First-principles data

[DD-PBE0] single N-for-O substitution in an amorphous InGaZnO4 model obtained by cooling at 3 K ps⁻¹, at an O site originally bonded to Ga at 1.89 Å, Ga at 1.89 Å, Ga at 1.92 Å (remark: a learned potential made the glass; not checked against measurements, and a related check on crystals missed; one site in one model): reaction energy of filling the O vacancy (negative if favourable) (from ½N2, charge 0 when empty and -1 when filled, Fermi level at the conduction band minimum) = -0.53 eV, reaction energy of filling the O vacancy (negative if favourable) (from ½N2, charge +2 when empty and -1 when filled, Fermi level at the conduction band minimum) = 0.27 eV